Computed values

Formula	Symmetry	Case	Method	Remark	Defect–dislocation interaction energy at defect charge q = +1, with attraction counted as positive [eV]
silicon (Si)	Fd-3m, no. 227	interstitial Cu at the perfect screw dislocation, Burgers vector 1/2⟨110⟩, line along ⟨110⟩, core structure: glide set, reconstructed with a double period, one defect per 15.4 Å of line	dielectric-dependent r²SCAN hybrid on r²SCAN geometries	the same calculation in r2SCAN missed its lab check; the clean core has a lower form, which was corrected for	0.53